DFT results

| Compound | Space group | Functional | Bulk modulus [GPa] |
|---|---|---|---|
| tetragonal Ni5Ga2Si | I4/mmm | PBEsol | 202 |
| tetragonal HfPt5Pb2 | I4/mmm | HSE06 | 165 |
| Hg6Cd2Se3STe4 | Pm | Stillinger-Weber (force field) | 47 |
| K4CdP2 | R-3m | PET-OMat-S (machine-learned potential) | 16 |
| tetragonal MgTi2Pt2 | P4/mbm | MACE-MPA-0 (machine-learned potential) | 141 |
| Ti3Fe5RuSiGe2 | Cm | PBEsol | 241 |
| tetragonal BaSr8Ca4 | I4/m | PBEsol | 14 |
| monoclinic Ti2Ta2Co4Al5Ni3 | Cm | EAM (force field) | 128 |
| monoclinic ordered ScSi1.5Ge1.5 | C2/m | PBEsol | 95 |
| trigonal SnB2O3F2 | P31m | r2SCAN+rVV10 | 75 |
| trigonal KAsSeO6 | P312 | SevenNet-0 (machine-learned potential) | 65 |
| HfSb | P213 | PBEsol | 121 |
| tetragonal NiCu2Al | P4/mmm | SevenNet-l3i5 (machine-learned potential) | 152 |
| Pd4SnPb | Pmn21 | PET-MAD-S 1.6 (machine-learned potential) | 110 |
| monoclinic Lu3ScC3 | Cc | HSE06 | 102 |
| trigonal Sn3PtS8 | P-3m1 | rVV10 | 41 |
| Pb3SSeTe | C2/m | SevenNet-0 (machine-learned potential) | 41 |
| tetragonal Ru2PtCuAl2 | P4/mmm | PET-MAD-S 1.6 (machine-learned potential) | 198 |
| trigonal Rb2LiCoCl6 | P-3m1 | PBEsol | 13 |
| Pb2Sn2SeTe3 | C2/m | PBEsol | 47 |
| KAgLa2Cd2F12 | P-6 | PET-MAD-S 1.6 (machine-learned potential) | 86 |
| Ta2MoZn2 | P4/mbm | PET-OMAD-S (machine-learned potential) | 199 |
| monoclinic ordered Ru2Si0.25Ge0.75 | Pm | PET-OMat-S (machine-learned potential) | 235 |
| Y2C3N6 | C2/m | PBEsol | 109 |